{"compound": "hexagonal GaSc₃N", "space_group": "P6₃/mmc, no. 194", "method": "HSE12s", "calculated bandgap energy [eV]": 0.00}